crystal & method & result \\
\hline
PtSn(10-10) (P6_3/mmc)/magnesium oxide (100) (Fm-3m) interface & r2SCAN+rVV10 & shortest distance across 2.29 Å; interface dipole 1.40 eV \\
Zn0.5625Cd0.4375Se/Zn0.1875Mg0.8125S0.4375Se0.5625 heterostructure, pseudomorphic on Zn0.75Cd0.25Se(001) & HSE06 with spin–orbit coupling & electron barrier from the first layer into the second 0.825 eV; hole barrier from the first layer into the second 0.899 eV; calculated first layer's gap 1.79 eV; calculated second layer's gap 3.51 eV \\